Calculated properties

compound & system & theory & remark & result \\
\hline
gaseous In(vinyl)3 & name: trivinylindium & G0W0@ωB97X-D3(BJ)//ωB97X-D3(BJ) & not checked against measurements & vertical ionization energy from occupied level 8 (counted from the HOMO, degenerate levels as one) 15.6 eV; vertical ionization energy from occupied level 9 (counted from the HOMO, degenerate levels as one) 18.5 eV; vertical ionization energy from occupied level 10 (counted from the HOMO, degenerate levels as one) 18.6 eV; vertical ionization energy from occupied level 11 (counted from the HOMO, degenerate levels as one) 23.4 eV; vertical ionization energy from occupied level 12 (counted from the HOMO, degenerate levels as one) 23.9 eV; vertical ionization energy from occupied level 13 (counted from the HOMO, degenerate levels as one) 24.2 eV \\
zircon-type ZrSiO$_{4}$ & P–vacancy complex (P$_\text{Si}$–Va$_\text{Zr}$), charge -1, C1 symmetry, atom: the defect's P, with 4 O as neighbours & r2SCAN meta-GGA & - & highest single-atom vibrational wavenumber with all other atoms frozen 815 cm-1; ν̃_E (intermediate-stiffness axis, all other atoms fixed) 746 cm-1; lowest principal Einstein frequency of the atom with the rest of the lattice held fixed 639 cm-1 \\
NH$_{2}$/H-terminated GaN(10$\bar{1}$0) (NH$_{2}$ on every top Ga, H on every top N) with 6.1 NH$_{2}$ nm⁻² exchanged for Cl & 0.99 nm² slab cell & rev-vdW-DF2//r2SCAN+rVV10 & - & vacuum level offset between the modified and unmodified surfaces (modified minus unmodified), referenced to the bulk-like region of the slab 2.26 eV \\
gaseous P(SiMe3)Cl2⁺ & doublet, cation of: dichloro(trimethylsilyl)phosphine & ωB97X-D3(BJ) & - & distance between P and Si 2.388 Å; distance between the central P atom and a coordinating Cl atom 1.971 Å; Cl–P–Cl angle 107 deg; chlorine–phosphorus–silicon angle 110 deg \\